DFT results

Task: estimate the DFT (r2SCAN) result for TlYbS2 (P63/mmc) (at the lattice parameters of CsYbS2).
Answer: elastic constant C33 62.23 GPa, elastic constant C44 9.12 GPa, Poisson's ratio (Hill average) 0.252, longitudinal speed of sound in a polycrystal 2.893 km/s, transverse speed of sound in a polycrystal 1.667 km/s and elastic Debye temperature 181.7 K

Task: estimate the DFT (r2SCAN) result for TaTi4W5 (P4/mmm).
Answer: elastic constant C33 262.4 GPa, elastic constant C44 46.52 GPa, Poisson's ratio (Hill average) 0.403, longitudinal speed of sound in a polycrystal 4.469 km/s, transverse speed of sound in a polycrystal 1.802 km/s and elastic Debye temperature 240.8 K

Q: What does DFT (r2SCAN) give for BaGeO3 (R-3m) (at the lattice parameters of BaSiO3)?
A: The elastic constant C33 is 463.2 GPa, the elastic constant C44 is 82.03 GPa, the Poisson's ratio (Hill average) is 0.284, the longitudinal speed of sound in a polycrystal is 6.820 km/s, the transverse speed of sound in a polycrystal is 3.743 km/s and the elastic Debye temperature is 545.0 K.

Q: What does DFT (PBEsol) give for CaInSbSe (R3m)?
A: The elastic constant C33 is 48.31 GPa, the elastic constant C44 is 1.36 GPa and the Poisson's ratio (Hill average) is 0.427.

Task: estimate the DFT (PBEsol) result for AgLiWO4 (I-4).
Answer: elastic constant C33 62.92 GPa, elastic constant C44 13.29 GPa, Poisson's ratio (Hill average) 0.384, longitudinal speed of sound in a polycrystal 3.069 km/s, transverse speed of sound in a polycrystal 1.333 km/s and elastic Debye temperature 179.5 K

Task: estimate the DFT (r2SCAN) result for ordered SrZnGe0.5Sn0.5 (P-6m2).
Answer: elastic constant C33 60.36 GPa, elastic constant C44 31.53 GPa, Poisson's ratio (Hill average) 0.198, longitudinal speed of sound in a polycrystal 4.240 km/s, transverse speed of sound in a polycrystal 2.602 km/s and elastic Debye temperature 287.1 K

Q: What does DFT (PBEsol) give for Li2RaGeSe4 (I-42m)?
A: The elastic constant C33 is 45.57 GPa, the elastic constant C44 is 15.82 GPa, the Poisson's ratio (Hill average) is 0.295, the longitudinal speed of sound in a polycrystal is 3.419 km/s, the transverse speed of sound in a polycrystal is 1.845 km/s and the elastic Debye temperature is 207.0 K.

Q: What does r2SCAN+D3(BJ) give for WSTe (P63mc)?
A: The elastic constant C33 is 61.98 GPa, the elastic constant C44 is 21.24 GPa and the Poisson's ratio (Hill average) is 0.195.